Calculated properties

an O vacancy in amorphous In-Ga-Zn oxide (In:Ga:Zn = 4:1:1), mean over samples by HSE06 (relaxed in HSE06) + transition-state theory with r2SCAN prefactors (remark: a learned potential made the glass; not checked against measurements) → log10 defect diffusivity (cm²/s), 100 °C, EF at conduction band minimum, trapping at q = 0 -19.3, log10 defect diffusivity (cm²/s), 200 °C, EF at conduction band minimum, trapping at q = 0 -15.4, log10 defect diffusivity (cm²/s), 300 °C, EF at conduction band minimum, trapping at q = 0 -13.0, log10 defect diffusivity (cm²/s), 400 °C, EF at conduction band minimum, trapping at q = 0 -11.3